Computed values

formula & symmetry & functional & K_0 [GPa] \\
\hline
SrIrCoO6 & P312 & SG4 & 103 \\
rhombohedral Pt3Zn2 & #166 & PBEsol & 216 \\